DFT results

Compound, Case, Method, Remark, EC − EF at the interface that the polarisation points away from [eV], n-type SBH (polarization into the interface) [eV], p-type Schottky barrier with polarisation pointing away from the interface [eV], Hole injection barrier at the electrode to which the polarization points [eV]
wurtzite-phase Al0.67Sc0.33N(0001) layer between two platinum (111) contacts held at the same potential, "8 cation planes thick, ordered alloy with zigzag chains of the rarer cation, fcc Pt strained to fit the film, single domain, with 1/3 O added for each outermost cation at its top interface, polarized toward the top interface", LDA on r2SCAN+rVV10 geometries, the same calculation in HSE06 missed its lab check; an interface reacted, 1.32, 0.67, 1.20, 1.85